{"compound": "ErS on β-Ga2O3(001)", "method": "r²SCAN", "areal energy density of the interface [J/m²]": -2.80}
{"compound": "IrGe on InAlAs2(001)", "method": "r²SCAN", "areal energy density of the interface [J/m²]": 0.95}
{"compound": "MgPd/ZnO (0001) stack", "method": "r²SCAN", "areal energy density of the interface [J/m²]": -0.20}
{"compound": "Zr2Si/Si (111) stack, with H segregated at the interface", "method": "r²SCAN", "areal energy density of the interface [J/m²]": 0.59}
{"compound": "WSi2/Si (110) stack, with Cl segregated at the interface", "method": "r²SCAN", "areal energy density of the interface [J/m²]": 1.51}
{"compound": "Er3Si5/Si (110) stack, with Sc segregated at the interface", "method": "r²SCAN", "areal energy density of the interface [J/m²]": 0.05}
{"compound": "YZn12 on 4H-SiC(000-1)", "method": "r²SCAN", "areal energy density of the interface [J/m²]": 1.89}
{"compound": "Rh2Ge on GaN(000-1)", "method": "r²SCAN", "areal energy density of the interface [J/m²]": 1.79}
{"compound": "CoSi/Si (111) stack, with Pt segregated at the interface", "method": "r²SCAN", "areal energy density of the interface [J/m²]": 0.99}
{"compound": "LaPt2/GaN (10-10) stack", "method": "r²SCAN", "areal energy density of the interface [J/m²]": 0.77}
{"compound": "Ti3Pd5 on Ge(001)", "method": "r²SCAN", "areal energy density of the interface [J/m²]": 0.41}
{"compound": "Nb5Si3/3C-SiC (100) stack", "method": "r²SCAN", "areal energy density of the interface [J/m²]": 1.59}